First-principles data

GaP, interstitial As atom (As_i), in the q = -1 charge state by GGA-PBEsol (remark: from a small supercell, whose images affect the defect strongly) → distance from As to P (the 4th nearest P) 3.13 Å, stretching force constant between As and P (the 4th nearest P) 1.5 eV/Å²